Compound, Space group, System, Theory, Remark, Result
hexagonal ordered NiSe0.5S0.5, P-6m2, "(11-20) surface, 7.1 Å thick film", PBE, -, workfunction 4.84 eV
Bi2Te2S, R3m, -, PBE+D3(BJ), -, direction-averaged hole mass mh (harmonic mean) 0.154 m₀
Hf2ZrTiO8, I-42m, "La substituting for Zr, 1 in 4", PBE, -, a-axis lattice constant 5.085 Å; c 10.72 Å; ⟨d⟩ from the doped site to its 8 NNs 2.437 Å; relative change in volume per atom 3.055 %
tetragonal AsB2InP2, I-4m2, "Te_P center, substitution level 1/10", WC, -, DOS within ~0.4 eV of EF 0.142 states/eV per atom
rhombohedral GaO3Y, R-3c, -, PBEsol, -, E_form -2.79 eV atom⁻¹
InGaSSe, R3m, "sheet, 3 layers", PBE, doubtful, valence band maximum below the vacuum level 6.15 eV
monoclinic Co4HfMo2NbSi4, Pm, -, PBE, "doubtful: the average over energy may be far from the value at the Fermi level itself, and can even change the other way", DOS within ~0.4 eV of EF 0.641 states/eV per atom
tetragonal FeLi2NiO4, I-4m2, -, LDA, -, a-axis lattice constant 3.923 Å; c 8.023 Å; density ρ 5.175 g cm⁻³; average nearest-neighbor distance ⟨dNN⟩ 1.892 Å; shortest interatomic distance d_min 1.849 Å